We ran r²SCAN on the Cu_Ru defect in Ba₃CaRu₂O₉ (P3̄m1, #164) (16.7% Cu-doped) and found that its unit cell dimension a is 5.808 Å, its c is 7.177 Å, its average distance from the impurity site to the 6 nearest atoms is 2.055 Å and its relative change in volume per atom is 1.519 %.